Calculated properties

Crystal; Space group; System; Theory; Remark; Azimuthally averaged tensile surface stress [N/m]
AsP2Te3Y6; C2/m; (001)-oriented surface, half a plane of Te termination above 3 Y; r2SCAN+rVV10; -; 0.8
B2Mg3MnO8; C2/m; (100)-oriented surface, O termination above Mg, O and B; r2SCAN+U; -; 2.0
Ti5RhSb2 (titanium rhodium antimonide); I4/mcm; (110)-oriented surface, half a plane of Ti2Sb2 termination above 2 Ti; DFT-r2SCAN; -; 1.5
Rb3Au3Sb2; R-3m; (0001) surface, ending in half a plane of Rb over Sb; r2SCAN+rVV10; -; -0.2
V3Sn intermetallic; Pm-3n; (111)-oriented surface, half a plane of Sn termination above 3 V; DFT-r2SCAN; -; 1.2
NdRu2P2; I4/mmm; (103) surface, ending in Ru over P; DFT-r2SCAN; -; 1.6
Nb6RhPd intermetallic; Pm-3; (111)-oriented surface, half a plane of Pd termination above 3 Nb; DFT-r2SCAN; -; 2.7
La4PtTe2S; P2/m; (001) surface, ending in half a plane of Te over La; r2SCAN+rVV10; -; 0.3
PdTe5; P2/m; (10-1) surface, ending in half a plane of Te over Te and PdTe2; r2SCAN+rVV10; -; 0.5
Ca3Zn2Sn4 intermetallic; C2/m; (010)-oriented surface, Ca3Zn2Sn4 termination above Ca3Zn2Sn4; DFT-r2SCAN; -; 1.3
α-PdSn2; -; (116)-oriented surface, Sn termination above 2 Sn; DFT-r2SCAN; -; 1.9
MgHg4Te5 (magnesium mercury telluride); I-4m2; (100)-oriented surface, MgHg4Te5 termination above MgHg4Te5; r2SCAN+rVV10; -; 0.3
Rb2AgNbS4 (rubidium silver niobium sulfide); Fddd; (011)-oriented surface, Rb termination above S; r2SCAN+rVV10; -; 0.1
FSSm; P4/nmm; (100)-oriented surface, half a plane of FSSm termination above FSSm; DFT-r2SCAN; 4f levels left out; 1.0
La6P5; C2/m; (10-1) surface, ending in La over La4P5; r2SCAN+rVV10; -; 1.0
TlBi2Cl7; P-1; (010) surface, ending in Cl over Cl and Cl; r2SCAN+rVV10; -; 0.2
La5O7S6V3; Pmmn; (011)-oriented surface, LaOS termination above O; DFT-r2SCAN; -; 0.5
BaNb4O6 (barium niobium oxide); P4/mmm; (101)-oriented surface, half a plane of BaNb termination above NbO2; DFT-r2SCAN; -; 1.6
Sc5Ga3 intermetallic; C2/m; (13-2)-oriented surface, Sc termination above ScGa; DFT-r2SCAN; -; 0.5
TiPt5Ga intermetallic; P4/mmm; (100)-oriented surface, half a plane of TiPt2 termination above Pt3Ga; DFT-r2SCAN; -; 1.7
PbPo; Fm-3m; (110) surface, ending in half a plane of PbPo over PbPo; r2SCAN+rVV10; -; 0.2
ErPtZn; Pnma; (001) surface, ending in Er over Pt; DFT-r2SCAN; -; 0.2
AsNZr3; Cmcm; (130)-oriented surface, As termination above Zr; DFT-r2SCAN; -; 2.2
BaGa4 intermetallic; I4/mmm; (101)-oriented surface, half a plane of Ba termination above Ga; DFT-r2SCAN; -; 1.2
Fe5Si; P-3m1; (0001) surface, ending in half a plane of Si over Fe; DFT-r2SCAN; -; 1.4
pyrite P2Pt; -; (111)-oriented surface, 3 P termination above P; DFT-r2SCAN; -; 1.6
BrCsF; I4/mmm; (001)-oriented surface, F termination above Cs; r2SCAN+rVV10; -; 0.4
Ba3Mg2As4; C2/m; (010) surface, ending in Ba3Mg2As4 over Ba3Mg2As4; r2SCAN+rVV10; -; 0.2
YRh2Si2 (yttrium rhodium silicide); I4/mmm; (001)-oriented surface, half a plane of Y termination above Si; DFT-r2SCAN; -; 0.6
A15 Mo3Sn; -; (110)-oriented surface, half a plane of Sn termination above Mo; DFT-r2SCAN; -; 4.7
Ba2Ge; Pnma; (100) surface, ending in Ba over Ba; DFT-r2SCAN; -; 0.9
strontium-intercalated graphite (C6Sr); -; (0001)-oriented surface, half a plane of Sr termination above 6 C; DFT-r2SCAN; -; 1.7